* Al2PAs [Pmn21], neutral H at an interstitial site (H_i), supercell size: 32 atoms: DFT-PBE (remark: doubtful) net spin magnetic moment per cell 0.000 μB, largest local magnetic moment (spin contribution) 0.000 μB